Calculated properties

Within DFT-PBEsol, Ta substituting for Ni in BaNiO3 in P63mc (1 in 6) is found to have a total spin magnetic moment of the cell of 1 μ_B and a largest local magnetic moment (spin contribution) of 0.623 μ_B. Within DFT-PBEsol, Ba2Au2SnAs in P-6m2 is found to have a density of states N(E) averaged over approximately EF ± 0.2 eV of 0.548 states/eV per atom. Within SevenNet-l3i5 (machine-learned potential), a Ni₂HfSi(001) slab in Pmma, No. 51 (film thickness 12.1 Å) is found to have a surface energy σ of 2.20 J/m2. Within N12, a neutral Zr vacancy defect in ZrPtS₃Te in P3m1, No. 156 (relative to the pure elements, supercell of 24 atoms) (remark: doubtful: it includes the strain energy of another functional's geometry) is found to have a formation energy of 7.24 eV. Cu₂AlBS₄ in C2, No. 5 was studied in B3PW91, where its theoretical Eg equals 3.45 eV. Within r2SCAN+D3(BJ), an atomically thin sheet of ordered TaWS₃.₅Se₀.₅ in Cm, No. 8 (2L) is found to have a mean nearest-neighbour distance of 2.434 Å, a vertical height h between the lowest and highest atoms of 9.523 Å and a mean layer spacing of 6.198 Å. CdHg2Se3 in Cc was studied in HISS, where its theoretical minimum direct energy gap equals 0.692 eV. a V₂FeGa(110) slab in Ama2, No. 40 (film thickness 5.6 Å) was studied in DFT-PBEsol (remark: doubtful), where its mean nearest-neighbour distance equals 2.312 Å, its vertical distance between the film's topmost and bottommost nuclei equals 4.600 Å and its minimum interatomic distance equals 2.107 Å. Sn substituting for Ni in NiB in Cmcm (1 in 12) was studied in DFT-HSE06, where its substitutional energy equals 5.14 eV. Within SCAN+rVV10, a neutral Zn self-interstitial in ordered Cd₀.₅Zn₀.₅Se in C2, No. 5 (relative to the pure elements, supercell of 36 atoms) (remark: doubtful: it includes the strain energy of another functional's geometry) is found to have a formation energy of 2.32 eV. NbW₃S₄Te₄ in Pm, No. 6 was studied in DFT-r2SCAN, where its density of states N(E) averaged over approximately EF ± 0.4 eV equals 0.372 states/eV per atom. The (100) surface of Pd4Au4Ag in I4/mmm (8.4 Å film) was studied in DFT-HSE06 (remark: doubtful: it includes the strain energy of another functional's geometry), where its surface energy σ equals 1.36 J/m2. Within r2SCAN+D3(BJ), a neutral Zn-on-Sn antisite (site 3 of 3) in CdSn3Zn2O6 in Cm (24-atom cell) is found to have a theoretical largest eigenvalue gap in the neighborhood of the Fermi level of 1.135 eV and a theoretical energy gap between occupied and unoccupied states of 1.135 eV. Ag replacing Bi in Au₅CuBi in P4/mmm, No. 123 (substitution level 1/4) was studied in r2SCAN+SOC (remark: doubtful), where its substitutional energy equals -0.10 eV. Within HSE12, a LaFeF₆(001) slab in Fm-3m, No. 225 (film thickness 4.3 Å) is found to have a theoretical Eg of 5.11 eV. Within r2SCAN+SOC, HfNb₂Si₂ in P4/mbm, No. 127 is found to have a density of states N(E) averaged over approximately EF ± 0.2 eV of 0.198 states/eV per atom. Nb2TiVS8 in Cmmm was studied in DFT-PBEsol, where its density of states N(E) averaged over approximately EF ± 0.4 eV equals 0.582 states/eV per atom and its highest zone-center phonon frequency of the computed cell equals 424.6 1/cm. ScBiS₃ in P2₁/m, No. 11 was studied in DFT-r2SCAN, where its E_f equals -1.31 eV atom⁻¹. a Sr₂MgAg(110) slab in P4/mmm, No. 123 (film thickness 5.5 Å) was studied in DFT-r2SCAN, where its mean nearest-neighbour distance equals 3.204 Å, its vertical distance between the film's topmost and bottommost nuclei equals 3.144 Å and its minimum interatomic distance equals 3.161 Å. Within SevenNet-0 (machine-learned potential), a ScGeTaO₆(100) slab in P4₂nm, No. 102 (film thickness 7.0 Å) is found to have a surface energy σ of 0.91 J/m2. Neutral antisite Se on the Sn sublattice (next to 4 Se) in ZrSnSe₂S₂ in P-4, No. 81 (relative to the pure elements, supercell of 24 atoms) was studied in DFT-PBEsol, where its formation energy equals 2.09 eV. Within HSE12s+SOC, YScRuAg in P4mm, No. 99 (remark: doubtful) is found to have a Fermi-surface average of vF of 6.125 10⁵ m/s. a Zr₂TiNbN₄(110) slab in P4mm, No. 99 (film thickness 4.4 Å) was studied in DFT-HSE06, where its workfunction equals 2.66 eV. In₆GaNAs₆ in P1, No. 1 was studied in DFT-PBEsol, where its unit-cell parameter a equals 4.158 Å, its unit-cell parameter b equals 4.158 Å and its lattice constant c equals 23.93 Å. a MgBi₂O₄(010) slab in C2/m, No. 12 (film thickness 5.0 Å) was studied in PBEsol+D3(BJ), where its electron affinity (EA) equals 3.54 eV. Within DFT-r2SCAN, a neutral Ni-on-Fe antisite (next to 4 Ni, 4 Pd and 4 Pt) in Fe2Pt2PdNi3 in P4mm (32-atom cell) is found to have an average outward breathing displacement of the defect's nearest neighbours of 0.003 Å and a maximum host-atom displacement of 0.017 Å. a Hf₂AlB₆(10-10) slab in P6/mmm, No. 191 (film thickness 4.6 Å) was studied in DFT-HSE06, where its theoretical Eg equals 0.00 eV. Co replacing Cu in Ta₄CuGa in I422, No. 97 (substitution level 1/4) was studied in r2SCAN-L (remark: doubtful: it includes the strain energy of another functional's geometry), where its substitutional energy equals -0.49 eV. Within DFT-r2SCAN, the (100) surface of BaSr2Pd2 in Cmc21 (6.7 Å film) is found to have a mean nearest-neighbour distance of 2.945 Å, a vertical distance between the film's topmost and bottommost nuclei of 4.994 Å and a minimum interatomic distance of 2.732 Å. Within DFT-PBEsol, Sc₄S₃ in Cmmm, No. 65 is found to have a density of states N(E) averaged over approximately EF ± 0.4 eV of 0.514 states/eV per atom. Within LDA+SOC, a ScZrP₂(110) slab in P4/mmm, No. 123 (film thickness 7.9 Å) is found to have a density of states N(E) averaged over approximately EF ± 0.2 eV of 0.303 states/eV per atom. Neutral antisite Ge on the Si sublattice (next to 5 Pt, 2 Si and 1 Ti) in TiPt₃Si₃Ge in Pm, No. 6 (relative to the pure elements, supercell of 32 atoms) was studied in r2SCAN+SOC (remark: doubtful: it includes the strain energy of another functional's geometry), where its formation energy equals 0.45 eV.